Computed values

Compound  System  Functional  Remark  Result
Ni at the [1$\bar{1}$0]-tilt Σ11 (332) symmetric grain boundary in fcc Cu  0.83 at/nm² of solute  GGA-PBEsol  the same calculation in r2SCAN missed its lab check; the solute's site lies off the boundary plane  ΔE$_{seg}$ of the lowest-energy segregation site vs. the most stable bulk Cu site (negative = favourable) 0.00 eV
Mn diffusion along the coincidence interface of Cu(111) with two sheets of graphene  12 surface cells on 13 of graphene, rotated 16.1°, with graphene strained by -1.5% and -1.5%  RPBE+D4  the same calculation in r2SCAN missed its lab check; an idealized interface; its electronic state is unsure; its dispersion energy is unsure  ΔE$_{seg}$ (reference: most stable solute site in bulk Cu, negative = segregation favored) -0.12 eV